Cs2O8IBr (I-4m2) by revTPSS (remark: doubtful: it includes the strain energy of another functional's geometry) -> mixing energy relative to CsO4Br and CsO4I in the I41/amd structure 1.013 meV atom⁻¹
La2Ru2Ir2AsP3 (C2) by OFR2 (remark: doubtful: it includes the strain energy of another functional's geometry) -> enthalpy of formation -0.99 eV/atom
Sc2GaAl3N6 (P4mm), Y_Sc center (site 1 of 2), substituted fraction x = 1/8 by r2SCAN -> a 3.041 Å, c lattice constant 12.72 Å, average distance from the dopant site to its 6 nearest neighbors 2.243 Å, relative change in volume per atom 1.846 %
Co2PdAu5Ni6 (C2) by PBEsol -> average distance d_avg from Pd to the 12 nearest atoms 2.766 Å, average distance d_avg from Au to the 12 nearest atoms 2.722 Å
(010) ScHfGe4 surface (Amm2), t_film = 3.8 Å by HSE06 -> density of electronic states g(E) within roughly 0.2 eV on either side of the Fermi level 0.273 states/eV per atom
Mo2GaC (R3m), (11-20) surface, 9.0 Å film by r²SCAN+D3(BJ)+SOC -> vacuum work function 4.04 eV
Ti2AlC MAX phase (P63/mmc), Ru_Ti center, substituted fraction x = 1/16 by PBEsol+DMFT -> max. long-lived d moment (PM state) 0.123 μB, max. d-shell μ_inst 1.558 μB
YScPd2 (P4/mmm), (110) surface, 7.1 Å film by r2SCAN -> average nearest-neighbour interatomic distance 2.799 Å, separation of the film's two opposite outermost atomic planes 5.028 Å, minimum distance between any two atoms 2.680 Å